{"formula": "clean molybdenum (110) surface", "case": "reaction Ru(EtCp)2 → C14H17Ru* + H* (by C-H scission; Ru(EtCp)2 = bis(ethylcyclopentadienyl)ruthenium) at a full inhibitor layer of (dimethylamino)trimethylsilane (bound by SiMe3(NMe2) → SiC5H14N* + ½ H2; 2.0 per nm²), 1.54 nm² surface unit cell, gas-phase pressure of 10 Pa", "xc": "transition-state theory on optB88-vdW//r2SCAN+rVV10", "remark": "not checked against measurements; assumes that the H is carried off; the inhibitors move aside, over an unknown barrier; with estimated vibrations", "log₁₀ of the net reaction rate per surface site (s⁻¹) at 150 °C, side reactions ignored": -5.8, "log₁₀ of the net reaction rate per surface site (s⁻¹) at 250 °C, side reactions ignored": -5.0, "log₁₀ of the net reaction rate per surface site (s⁻¹) at 350 °C, side reactions ignored": -4.4}
{"formula": "Ni(tmeda)Cl2 adsorbed on Si-terminated NiSi2(111)", "case": "tmeda: tetramethylethylenediamine", "xc": "r2SCAN+rVV10//rev-vdW-DF2", "remark": "the same calculation in rev-vdW-DF2 missed its lab check; may be bound too weakly, as this method favours another spin; some starts fell apart, so it may be short-lived", "energy of adsorption (negative = exothermic) [eV]": -1.36, "formation energy E_f with respect to solid nickel and gaseous CH4, NH3, HCl and H2 [eV]": 3.71}
{"formula": "bare Cu(111) vs. methylated amorphous SiO2 standing in for SiOCH, σ(Si-CH3) = 2.8 nm⁻², σ(OH) = 1.4 nm⁻²", "case": "initial uptake of bis(cyclopentadienyl)ruthenium after the inhibitor bis(dimethylamino)dimethylsilane (100 Pa; a layer with a one-molecule gap in each cell wherever it stays, which leaves SiOCH with none), precursor supplied at 10 Pa", "xc": "transition-state theory on rev-vdW-DF2//r2SCAN+rVV10 (no better than guessing on published processes)", "remark": "this method missed its lab check on sticking probabilities; first steps on ideal surfaces, not a film's selectivity; one patch of a glass that a learned potential made; the slab may have a lower form; this approach missed its lab check on selectivity; uptake on Cu(111) may be too high; uptake on SiOCH may be too low", "log10 of the ratio of the uptake rate on Cu(111) to that on SiOCH at 150 °C": 14.1, "log10 of the ratio of the uptake rate on Cu(111) to that on SiOCH at 250 °C": 10.6, "log10 of the ratio of the uptake rate on Cu(111) to that on SiOCH at 350 °C": 8.5}
{"formula": "bond scission of adsorbed CH3 that gives CH2* and H* on tungsten (110)", "xc": "harmonic transition-state theory on optB88-vdW//rev-vdW-DF2", "remark": "the same calculation in rev-vdW-DF2 missed its lab check on barriers", "decadic logarithm of the forward rate coefficient in s⁻¹ at 200 °C": 8.2, "decadic logarithm of the forward rate coefficient in s⁻¹ at 300 °C": 9.1, "decadic logarithm of the forward rate coefficient in s⁻¹ at 400 °C": 9.7, "common logarithm of the rate constant of the back reaction in s⁻¹ per site, at 300 °C and unit coverages": 4.6}
{"formula": "H-terminated GaN(0001) apart from the reaction site", "case": "reaction NH3(g) + Cl* → NH2* + HCl(g) (exchange with a surface group; the molecule's H atom bonds to the surface group's Cl atom, and the rest of the molecule stays on the surface) at a surface Ga atom, 3/4 ML H, with an H-terminated Ga neighbour, 1.05 nm² supercell", "xc": "rev-vdW-DF2//r2SCAN+rVV10", "remark": "not checked against measurements", "adsorption energy before reaction (negative if bound) [eV]": -1.94, "ΔE_rxn from the separated reactants to the separated products [eV]": 0.68}
{"formula": "the gas-phase dissociative electron attachment e⁻ + Ni(C2H4)(CO)2 → Ni(CO)2⁻ + C2H4", "xc": "ωB97M-V//ωB97X-D3(BJ)", "remark": "not checked against measurements; the double hybrid and the other functionals disagree", "thermochemical reaction threshold ΔE(0 K) [eV]": 0.90}
{"formula": "gas-phase dissociative ionization e⁻ + ZrMeF → ZrMe + F⁺ + 2 e⁻", "xc": "CCSD(T)//ωB97X-D3(BJ)", "remark": "not checked against measurements; a ground state's spin is unsure; spin-contaminated", "thermochemical reaction threshold ΔE(0 K) [eV]": 23.94}
{"formula": "clean TiN(100)", "case": "(1-ethyl-1,4-cyclohexadiene)(ethylbenzene)ruthenium adsorbed on a full inhibitor layer of butanethiol (bound by BuSH → C4H9S* + ½ H2; 5.6 per nm²), lateral cell area: 1.78 nm²", "xc": "rev-vdW-DF2//r2SCAN+rVV10", "remark": "not checked against measurements; the reference layer relaxed to a lower form", "molecular adsorption energy (negative if bound) [eV]": -0.47}
{"formula": "amorphous form of AlF3", "case": "reaction Al* + 3 F* + 3 HBr(g) → Al vacancy + AlBr3(g) + 3 HF(g) at a top Al atom (originally bonded to 5 F), lateral cell area of 1.39 nm²", "xc": "HSE06-D3(BJ)//r2SCAN+rVV10", "remark": "r2SCAN+rVV10 missed its lab check on which materials etch; one site of one small amorphous model", "energy of the overall reaction per atom removed [eV]": 4.32}
{"formula": "CO on O-precovered Ir(111) (5.8 O/nm²)", "case": "simulation cell of 1.03 nm² in the surface plane", "xc": "RPBE//rev-vdW-DF2", "remark": "the same calculation in rev-vdW-DF2 missed its lab check on clean surfaces", "energy of adsorption (negative = exothermic) [eV]": -1.66, "ΔE_ads relative to the clean surface (positive = weaker adsorption) [eV]": 0.14}
{"formula": "freestanding anatase (I41/amd) TiO2 (110) slab with 12 cation layers", "case": "bare surfaces", "xc": "r2SCAN+rVV10", "remark": "not checked against measurements", "separation of cation layers 1 and 2 (layer 1 outermost, mean of the two faces) [Å]": 0.775, "separation of cation layers 2 and 3 (layer 1 outermost, mean of the two faces) [Å]": 1.673, "separation of cation layers 3 and 4 (layer 1 outermost, mean of the two faces) [Å]": 1.122, "separation of cation layers 4 and 5 (layer 1 outermost, mean of the two faces) [Å]": 1.490, "separation of cation layers 5 and 6 (layer 1 outermost, mean of the two faces) [Å]": 1.213, "separation of cation layers 6 and 7 (layer 1 outermost, mean of the two faces) [Å]": 1.449}
{"formula": "CHCHCCCHCHCC* → CCCHCHCC* + C2H2* on Al/Ir-terminated IrAl(110)", "xc": "r2SCAN+rVV10//rev-vdW-DF2", "remark": "not checked against measurements", "energy change of the surface reaction, each species adsorbed on its own [eV]": -0.19}
{"formula": "hydroxyl-covered (0001) face of alpha-Al2O3 bearing 15.3 bridged OH groups per square nanometre", "case": "O atom (in C2H6AlO3; bonded to 2 O) of the adsorbed product of the step O-AlMe2* + O3 → O-AlMe(OOOMe)* (earlier: AlMe3 monomer binds at O-H and loses Me as CH4), adsorbed at an areal density of 0.73/nm²", "xc": "r2SCAN+rVV10", "remark": "the product may have lower forms", "length of the shortest oxygen–oxygen bond [Å]": 1.43, "max. O-O bond distance [Å]": 1.46, "vertical distance above the highest heavy atom of the adsorbate-free surface [Å]": 3.1}
{"formula": "the gas-phase dissociative ionization e⁻ + In(vinyl)2 → In(vinyl)⁺ + C2H3 + 2 e⁻", "xc": "ωB97M-V//ωB97X-D3(BJ)", "remark": "not checked against measurements", "thermochemical reaction threshold ΔE(0 K) [eV]": 8.93}
{"formula": "indium(III) arsenide", "sg": "P6_3mc, No. 186", "case": "(0001) intrinsic stacking fault with ...ABABCACA... stacking", "xc": "PBEsol on r2SCAN geometries", "fault-induced potential step ΔV (electron potential energy), crossing towards the cation face [eV]": -0.015}
{"formula": "decomposition of adsorbed CHCCCHCC to adsorbed CCCHCC and adsorbed CH on the Ru(10-11) surface", "xc": "r2SCAN+rVV10//rev-vdW-DF2", "remark": "the same calculation in rev-vdW-DF2 missed its lab check; no saddle, as the path falls straight to the products", "E_max(proposed path) − E(adsorbed reactant) [eV]": 0.95}
{"formula": "gaseous WCl2", "xc": "PBE0-D3(BJ)", "remark": "a ground state's spin is unsure", "W-Cl bond distance, center to ligand [Å]": 2.256, "IAO partial charge of the central W atom [e]": 0.75, "central-atom W charge from Bader charge analysis [e]": 1.17}
{"formula": "WSi2", "sg": "I4/mmm", "case": "C11b structure, in compression along [001], other stresses relaxed", "xc": "r²SCAN", "remark": "past the first instability in r2SCAN", "interatomic distance of the Si-Si neighbours stretched most by the load at 18% strain in compression [Å]": 2.656, "interatomic distance of the Si-Si neighbours stretched most by the load at 20% strain in compression [Å]": 2.665, "interatomic distance of the Si-Si neighbours stretched most by the load at 22% strain in compression [Å]": 2.670, "interatomic distance of the Si-Si neighbours stretched most by the load at 24% strain in compression [Å]": 2.671, "interatomic distance of the Si-Si neighbours stretched most by the load at 26% strain in compression [Å]": 2.685, "interatomic distance of the Si-Si neighbours stretched most by the load at 28% strain in compression [Å]": 2.697}
{"formula": "N_O in amorphous In-Ga-Zn-O (In:Ga:Zn = 4:2:3)", "case": "in place of an O atom that had three In neighbors at 2.05, 2.10 and 2.11 Å, Fermi level at the bottom of the conduction band, with 1/2 N2 and 1/2 O2 as references", "xc": "r²SCAN", "remark": "a learned potential made the glass; not checked against measurements, and a related check on crystals missed; a single hole may be bound too weakly; one site in one model", "E_f (q = 0) [eV]": 4.46}
{"formula": "a-InGaZnO (In:Ga:Zn = 1:3:2)", "case": "O atom (neighbours Ga at 1.92 Å (which has 4 O), Ga at 1.93 Å (4 O), In at 2.14 Å (5 O); 2.51 Å from the defect) at an O vacancy (charge +2; the missing O was bonded to 1 In and 3 Ga; nearest metals Ga at 2.2 Å, In at 2.3 Å, Ga at 2.5 Å, Ga at 2.6 Å and Ga at 3.0 Å)", "xc": "r²SCAN", "remark": "such values missed their lab check; a learned potential made the glass", "¹⁷O quadrupolar coupling constant C_Q [MHz]": 5.46, "η_Q": 0.56}
{"formula": "polar dissociation of an isolated CrOCl3 molecule to CrCl3⁺ and O⁻ by electron impact", "xc": "ωB97M-V//ωB97X-D3(BJ)", "remark": "not checked against measurements; unsure, as CCSD(T) disagrees", "thermochemical reaction threshold ΔE(0 K) [eV]": 12.52}
{"formula": "monoclinic (P21/c) HfO2 with Lu on 6.25% of the cation sites and compensating vacancies on 1.56% of the O sites", "case": "stress-free, one quasi-random Hf30Lu2O63 cell", "xc": "LDA", "remark": "not checked against measurements", "shortest pseudocubic lattice parameter [Å]": 5.066, "second-longest pseudocubic lattice parameter [Å]": 5.149, "longest cell edge in the pseudocubic setting [Å]": 5.227}
{"formula": "AlCl3/Ge(100) adsorption system, bare p(2×2) substrate with buckled dimers", "case": "adsorbed without dissociation, 0.78/nm²", "xc": "HSE06-D3//r2SCAN+rVV10", "remark": "the same calculation in r2SCAN+rVV10 missed its lab check; counts from the monomer, though the vapour can be largely dimers", "adsorption energy, defined as E(adsorbate/surface) − E(surface) − E(free adsorbate) [eV]": -1.96}
{"formula": "polar Pca2₁ Hf0.5Zr0.5O2 containing Lu on 12.5% of cation sites together with compensating O-site vacancies on 3.12% of O sites", "case": "cell and ions relaxed to zero stress, single Hf14Zr14Lu4O62 SQS cell", "xc": "HSE06", "remark": "not checked against measurements", "a-axis length [Å]": 5.253, "b lattice parameter [Å]": 5.075, "lattice parameter c [Å]": 5.121}